Computed values

bare Cu(111), reaction SiPh(OMe)3 → SiPh(OMe)2* + OMe* (SiPh(OMe)3 = trimethoxy(phenyl)silane), 1.48 nm² cell by r2SCAN+rVV10 -> partial charge of the reacting Cu atom at the transition state from Bader analysis -0.16 e, partial charge of the reacting Si atom at the transition state from Bader analysis 2.46 e, partial charge of the reacting O atom at the transition state from Bader analysis -1.17 e